Task: estimate the r2SCAN+rVV10 shifted to the HSE06 gap result for orthorhombic RbBaAs [Pnma].
Answer: zero-frequency electronic refractive index 2.55, optical dielectric constant 6.53, n(589 nm) 3.11, long-wavelength birefringence 0.067, birefringence at 589 nm 0.340 and direct absorption onset at α = 1 μm⁻¹ 2.12 eV

Task: estimate the r2SCAN+rVV10 shifted to the HSE06 gap result for monoclinic TlHg3Cl7 [C2/m].
Answer: zero-frequency electronic refractive index 2.01, optical dielectric constant 4.04, n(589 nm) 2.07, long-wavelength birefringence 0.273, birefringence at 589 nm 0.303 and Abbe coefficient 23

Task: estimate the r2SCAN+rVV10 shifted to the HSE06 gap result for Th(C2O4)2·2H2O [C2/c].
Answer: zero-frequency electronic refractive index 1.66, optical dielectric constant 2.76, n(589 nm) 1.68, long-wavelength birefringence 0.166, birefringence at 589 nm 0.178 and Abbe coefficient 47

Task: estimate the r2SCAN shifted to the HSE06 gap result for triclinic Ag2Sb2S5 [P-1].
Answer: zero-frequency electronic refractive index 3.14, optical dielectric constant 9.84, n(589 nm) 4.17, long-wavelength birefringence 1.026, birefringence at 589 nm 2.335 and direct absorption onset at α = 1 μm⁻¹ 1.85 eV